| formula | system | theory | remark | total energy difference with respect to the polar Pca2_1 polymorph [meV per formula unit] |
|---|---|---|---|---|
| Pbca Hf₀.₅Zr₀.₅O₂ doped with Mo on 12.5% of cation sites, charge-compensated by vacancies on 6.25% of cation sites | zero stress, one Zr₁₄Hf₁₂Mo₄O₆₄ special quasirandom structure (SQS) | r²SCAN+rVV10 | not checked against measurements | 0.8 |